First-principles data

1. GaN, O interstitial defect, charge state +1, 1 unpaired electron: hybrid DFT (HSE06) (remark: from a small supercell, whose images affect the defect strongly) minimum oxygen–nitrogen separation r_min 1.34 Å, radial force constant of the shortest O–N pair 40.1 eV/Å², minimum oxygen–gallium separation r_min 1.93 Å, radial force constant of the shortest O–Ga pair 6.2 eV/Å², interatomic distance r_O–Ga (2nd nearest Ga) 1.94 Å, O–Ga stretching force constant for the 2nd nearest Ga atom 5.8 eV/Å²